Simulation summary

ZnCuRuMg (Pmmm), +3.6% biaxial strain in (001), no Poisson relaxation by HSE -> calculated energy band gap 0.0 eV